second transition state in the aqueous cleavage of the Si-Si bond of Si(OH)3-SiH2PH2 (a cluster model of phosphorus-doped silicon) by HF2⁻, 3 further explicit waters, etchant at 1 mol/L, associative path; at this point: Si-Si breaks by ωB97M-V/SMD//B3LYP-D4 → Si-Si WBO (bond to leaving group) 0.26, intrinsic atomic orbital (IAO) charge on the Si center 1.89 e, IAO charge q(Si) of the leaving atom -0.17 e
first transition state in the aqueous oxidation of the Si-Si bond of SiF3-SiH3 (a cluster model of silicon) by peracetic acid with HF, 3 further explicit waters, etchant at 1 mol/L, its parts already together, multistep oxidation; at this point: Si-O forms and 3 H transfers by ωB97M-V/SMD//B3LYP-D4 → Si-Si WBO (bond to leaving group) 0.92, intrinsic atomic orbital (IAO) charge on the Si center 1.64 e, IAO charge q(Si) of the leaving atom 0.33 e, WBI(Si–O, forming) 0.27
the second intermediate in the aqueous cleavage of the Si-Si bond of SiH-Si at a corner of a ten-atom cage cut from silicon and capped with H, as on a (111) face (a cluster model of silicon) by HF2⁻ with NH4⁺, 3 further explicit waters, etchant at 1 mol/L, its parts already together, associative path; at this point: with the bond broken and a new group on the center by ωB97M-V/SMD//B3LYP-D4 → Si-Si WBO (bond to leaving group) 0.06, intrinsic atomic orbital (IAO) charge on the Si center 0.68 e, IAO charge q(Si) of the leaving atom -0.25 e, Si-F WBO (newly formed bond) 0.52
first transition state in the aqueous cleavage of the Si-Si bond of SiF₃-SiH₂OH (a cluster model of silicon) by HF, 3 further explicit waters, etchant at 1 mol/L, associative path; at this point: Si-F forms, Si-O forms and H transfer by ωB97M-V/SMD//B3LYP-D4 → Si-Si WBO (bond to leaving group) 0.87, intrinsic atomic orbital (IAO) charge on the Si center 1.63 e, IAO charge q(Si) of the leaving atom 0.73 e
first transition state in the aqueous cleavage of the Si-Si bond of SiH2-Si on an edge of a ten-atom cage cut from silicon and capped with H, as on a (100) face (a cluster model of silicon) by OH⁻ with N(CH3)4⁺, 3 further explicit waters, etchant at 1 mol/L, its parts already together, associative path; at this point: Si-O forms by ωB97M-V/SMD//B3LYP-D4 → Si-Si WBO (bond to leaving group) 0.98, intrinsic atomic orbital (IAO) charge on the Si center 0.32 e, IAO charge q(Si) of the leaving atom 0.05 e, WBI(Si–O, forming) 0.14
the second intermediate in the aqueous cleavage of the Si-Si bond of SiHF2-SiH3 (a cluster model of silicon) by HF2⁻ with NH4⁺, 3 further explicit waters, etchant at 1 mol/L, its parts already together, associative path; at this point: adduct by ωB97M-V/SMD//B3LYP-D4 → Si-Si WBO (bond to leaving group) 0.82, intrinsic atomic orbital (IAO) charge on the Si center 1.40 e, IAO charge q(Si) of the leaving atom 0.21 e
first transition state in the aqueous cleavage of the Si-Si bond of SiH(OH)-SiH2 in the ring SiH(OH)(SiH2)5 (a cluster model of amorphous silicon) by water, 3 further explicit waters, in pure water, direct path with no adduct; at this point: Si-O forms, Si-Si breaks and H transfer by ωB97M-V/SMD//B3LYP-D4 → Si-Si WBO (bond to leaving group) 0.09, intrinsic atomic orbital (IAO) charge on the Si center 1.20 e, IAO charge q(Si) of the leaving atom -0.34 e, WBI(Si–O, forming) 0.71
intermediate on the aqueous HO₂⁻ oxidation pathway for the Si-Si bond of the SiH₂(SiH₃)-SiH₃ silicon cluster, 2 further explicit waters, etchant at 1 mol/L, multistep oxidation; at this point: with the bond whole by ωB97M-V/SMD//B3LYP-D4 → Si-Si WBO (bond to leaving group) 0.91, intrinsic atomic orbital (IAO) charge on the Si center 0.13 e, IAO charge q(Si) of the leaving atom 0.56 e
TS2 of H₂SO₅-mediated oxidation of the Si-Si bond in the Si(SiH₃)₂F-SiH₃ cluster (silicon model) in aqueous solution, 3 further explicit waters, etchant at 1 mol/L, its parts already together, multistep oxidation; at this point: Si-O forms, Si-Si breaks, O-O breaks and H transfer by ωB97M-V/SMD//B3LYP-D4 → Si-Si WBO (bond to leaving group) 0.77, intrinsic atomic orbital (IAO) charge on the Si center 0.70 e, IAO charge q(Si) of the leaving atom 0.38 e
second saddle point on the aqueous ClO⁻ oxidation pathway of the Si-Si bond of SiH₂F-SiH₃, a silicon cluster model, 3 further explicit waters, etchant at 1 mol/L, multistep oxidation; at this point: Si-O forms, Si-Si breaks and O-Cl breaks by ωB97M-V/SMD//B3LYP-D4 → Si-Si WBO (bond to leaving group) 0.72, intrinsic atomic orbital (IAO) charge on the Si center 1.01 e, IAO charge q(Si) of the leaving atom 0.35 e
third transition state in the aqueous cleavage of the Si-Si bond of SiH2-Si on an edge of a ten-atom cage cut from silicon and capped with H, as on a (100) face (a cluster model of silicon) by HF2⁻ with NH4⁺, 3 further explicit waters, etchant at 1 mol/L, its parts already together, associative path; at this point: H transfer by ωB97M-V/SMD//B3LYP-D4 → Si-Si WBO (bond to leaving group) 0.05, intrinsic atomic orbital (IAO) charge on the Si center 0.89 e, IAO charge q(Si) of the leaving atom -0.18 e